Crystal, Space group, System, Functional, Remark, Result
BaSiTe3, P-1, -, r²SCAN, -, calculated minimum direct band gap 1.540 eV
In5P2AsSb2, Cm, "Se substituting for P, 1 in 6", r²SCAN, doubtful, energy of substitution -0.01 eV
intermetallic Ta3Mo, P4/nmm, "neutral Ta-site vacancy (V_Ta) (next to 4 Mo and 10 Ta), 32-atom supercell, Ta-rich conditions", r²SCAN, -, defect formation enthalpy ΔHf 4.17 eV
intermetallic YZnGa, P6_3mc, "Cu on the Zn site (Cu_Zn), 1 out of 8", r²SCAN, -, cell parameter a 4.362 Å; cell length c 7.244 Å; mean dopant-site bond length (CN = 3) 2.531 Å; ΔV_atom/V_atom -0.299 %
BaAl2Ti2O8, P-3, "(10-11) surface, 12.3 Å film", SevenNet-l3i5 (machine-learned potential), -, surface energy σ 0.74 J/m2
HfTiN2, P63/mmc, -, PET-OMAD-S (machine-learned potential), -, bulk modulus B 246 GPa
intermetallic MgTi4Rh5, P4/mmm, "(1 1 0) surface plane, 4.4 Å slab", r2SCAN+SOC, -, N(E) within ~0.2 eV of EF 0.681 states/eV per atom
titanium gallium fluoride TiGa2F8, C2/m, -, PBEsol, without LO-TO splitting, top zone-centre optical mode 600 cm⁻¹
ScNbCo2Sb2, Pmn21, "(010) surface, 8.4 Å film", HSE06, -, surface energy σ 2.08 J/m2
intermetallic Nb5V, C2/m, "(1 1 0) surface plane, 6.1 Å slab", HSE06, -, work function Φ 3.45 eV
Zn4CdSeTe4, Imm2, "(1 0 0) surface plane, 6.4 Å slab", BEEF-vdW, doubtful: it includes the strain energy of another functional's geometry, surface energy σ 0.31 J/m2
K2BC3N3, Fdd2, "(0 1 0) surface plane, 13.3 Å slab", LDA, doubtful: it includes the strain energy of another functional's geometry, surface energy σ 0.26 J/m2
intermetallic AgAuSn, F-43m, "(1 1 0) surface plane, 9.0 Å slab", PBEsol, -, surface energy σ 0.76 J/m2
PbFCl-type gadolinium oxychloride, -, "(1 0 0) surface plane, 7.8 Å slab", r²SCAN, -, magnetic moment 2.33 Bohr magnetons per atom
LaHCl2, R3m, "neutral La-site vacancy (V_La), 28-atom supercell, referenced to the pure elements", r2SCAN+D3(BJ), doubtful: it includes the strain energy of another functional's geometry, defect formation enthalpy ΔHf 8.97 eV
thorium gold silicide ThAu2Si2, I4/mmm, "(1 0 0) surface plane, 8.6 Å slab", r2SCAN+SOC, doubtful: it includes the strain energy of another functional's geometry, surface energy σ 1.23 J/m2
RhIn2, -, "(10-10) film, about 13 Å thick", HSE06, -, N(E) within ~0.2 eV of EF 0.364 states/eV per atom
Cu2SiS3, Imm2, "(0 1 0) surface plane, 10.8 Å slab", LDA, -, EA 4.52 eV
sodium palladium selenide Na2PdSe2, Cmc2_1, "Cl on the Se site (Cl_Se) (site 2 of 2), dopant: Cl, 8.33%", PBEsol, "doubtful: the moment doesn't fit the electron count, so bands are partly filled on this k-mesh", calculated widest DOS gap near the Fermi level EF 0.512 eV; calculated gap between the highest occupied and lowest unoccupied levels 0.000 eV
Cu5Sn, Cmmm, "(100) surface, 7.6 Å film", HSE06, doubtful: it includes the strain energy of another functional's geometry, surface energy σ 1.15 J/m2
Al4CdAsP3S, Pm, -, HSE06, -, calculated band gap 2.24 eV
intermetallic Co2NiCuAl4, P4mm, -, PBEsol, -, N(E) within ~0.4 eV of EF 0.400 states/eV per atom; spin polarization ratio near the Fermi energy 1.44 %; maximum atom-resolved spin moment 0.251 μB
hafnium tantalum niobium carbide Hf3Ta3NbC7, P1, "neutral Hf-site vacancy (V_Hf) (site 3 of 3), 28-atom supercell, referenced to the pure elements", r2SCAN+D3(BJ), -, defect formation enthalpy ΔHf 6.60 eV
intermetallic TiV5, C2/m, "Sc on the Ti site (Sc_Ti), 1 out of 4", r²SCAN, -, cell parameter a 4.374 Å; lattice constant b 12.76 Å; cell length c 3.038 Å; mean dopant-site bond length (CN = 14) 2.913 Å; ΔV_atom/V_atom 1.742 %